Calculated properties

At the r2SCAN+rVV10 level, a free-standing 2D crystal of GeSbSe [C2/m] (2 ML) shows an ionization potential of 4.8 eV.
At the HSEsol level, a free-standing 2D crystal of Br4NbOTl [C2] (2 ML) shows an ionization potential of 7.1 eV.
According to BEEF-vdW, the (0 1 0) face of Li2NbO3 [C2/m] (4.4 Å slab) has an ionization potential of 5.2 eV.
According to HSE06, the (10-11) surface of ilmenite-type ZnTiO3 [R-3] (8.4 Å film) has an ionization potential of 7.7 eV.